First-principles data

| Formula | Space group | Theory | Remark | Softest phonon mode frequency (negative if unstable) [1/cm] | Upper limit of the phonon spectrum [1/cm] |
|---|---|---|---|---|---|
| Sn₂Zn₂Sr | P2₁/m | r²SCAN | has imaginary modes | -15 | 204 |